{"compound": "Li₅Pt₂", "space_group": "Ibam", "method": "r2SCAN+rVV10", "energy of formation [eV/atom]": -0.32}
{"compound": "Hg2NbCl7", "space_group": "Cc", "method": "r2SCAN+rVV10", "net moment [μB/atom]": 0.00}